First-principles data

Pt5Al (space group P4/mmm) was studied in DFT-r2SCAN, where its mean density of states in a window of roughly ±0.2 eV centred on EF equals 1.060 states/eV per atom, its polarization-averaged intraband plasma energy equals 6.280 eV, its ħω_p,ab equals 6.884 eV, its direction-averaged resistivity scaling figure of merit (ρ0λ) equals 7.110 10⁻¹⁶ Ω m², its ρλ perpendicular to the c-axis equals 5.997 10⁻¹⁶ Ω m² and its ρλ figure of merit for c-axis transport equals 11.31 10⁻¹⁶ Ω m².
AuBiS2 (space group R-3m) (-0.75% biaxial strain in the (0001) plane) was studied in DSH, where its theoretical minimum direct energy gap equals 2.681 eV.
Within DFT (LDA), Al2WO6 (space group #162) (under biaxial strain of -3.6% in the (0001) plane, other dimensions fixed) is found to have a theoretical minimum direct energy gap of 2.933 eV.
Within r2SCAN+D3(BJ), Y3AlHf2N4 (space group #8) is found to have a mean bond length at the Al site for 3-fold coordination of 2.376 Å and a mean bond length at the Y site for 3-fold coordination of 2.428 Å.